Calculated properties

C (Fd-3m), Mo on C's site, charge 0, spin 1, about Td symmetry / r2SCAN on HSE06 geometries / spin population summed over all C atoms: 0.57 electrons / spin population summed over all Mo atoms: 1.44 electrons